crystal, symmetry, case, functional, remark, WF [eV]
PtZn₃, "Pmmn, no. 59", "(100)-oriented surface, 6.5 Å film", hybrid DFT (HSE06), doubtful, 4.6
Sc₃Ru₂NiSn₃, "P6̄2m, no. 189", "(101̄0)-oriented surface, 19.2 Å film", DFT (PBEsol), -, 4.0